Calculated properties

junction between gallium arsenide and Ga0.6875Al0.3125As, strained to AlAs (001) by HSE06+SOC => conduction band offset ΔE_c (positive if lower in the first layer) 0.232 eV, valence band offset ΔE_v (positive if lower in the second layer) 0.188 eV, theoretical bandgap of the first layer 1.27 eV, theoretical bandgap of the second layer 1.69 eV
Fd-3m Ca2Ta2O7(100) on P4/nmm WO3(001) by r²SCAN+rVV10 => interface separation energy 0.998 J/m2, shortest nearest-neighbour distance across the interface 1.98 Å, interface dipole potential step ΔV -0.683 eV
niobium(100)/lead sulfide (100) by r²SCAN+rVV10 with HSE06 band edges (remark: this method failed a lab check: a barrier's change between two metals on one substrate) => Schottky barrier Φ_p 0.356 eV
argon(111) on top of SiC2N4(111) by r²SCAN+rVV10 => shortest nearest-neighbour distance across the interface 3.29 Å
trimolybdenum silicide deposited on InGaAs2(001) by r²SCAN with HSE06 band edges (remark: this method failed a lab check: a barrier's change between two contacts on one III–V crystal; this method failed a lab check: a barrier's change between two nitrides or other such compounds on Si or Ge) => Schottky barrier Φ_n -0.0460 eV, Schottky barrier Φ_p 0.565 eV
tin monosulfide (100)/Ba2PCl(0001) heterojunction by r²SCAN+rVV10 with HSE06 band edges => valence band offset ΔE_v (positive if lower in the substrate) -0.481 eV, conduction band offset ΔE_c (positive if lower in the substrate) -1.07 eV
cubic HfPtZn2 [F-43m] by r2SCAN => bulk modulus K 157 GPa
tetragonal ZrZn2Sn [P4/mmm] by r2SCAN => volume per atom 18.1 Å3/atom
Mn2Au(001) on top of lanthanum monotelluride (100) by r²SCAN+rVV10 => interface separation energy 1.80 J/m2, shortest nearest-neighbour distance across the interface 3.27 Å, work function difference (film minus the substrate) 1.82 eV
I4/mmm HfH2(101) on Fm-3m Cu(100), fit 3 by r²SCAN+rVV10 => interface separation energy 2.66 J/m2, shortest nearest-neighbour distance across the interface 1.72 Å, work function difference (film minus the substrate) -0.889 eV
copper(100)/dicalcium stannide (001) by r²SCAN+rVV10 with HSE06 band edges (remark: this method failed a lab check: a barrier's change between two metals on one substrate) => Schottky barrier Φ_n 0.459 eV, Schottky barrier Φ_p -0.0793 eV
Pnma Ni2Si(100) on I-42d CuGaSe2(101) by r²SCAN+rVV10 with HSE06 band edges (remark: this method failed a lab check: a barrier's change between two metals on one substrate) => Schottky barrier Φ_n 0.489 eV, Schottky barrier Φ_p 0.874 eV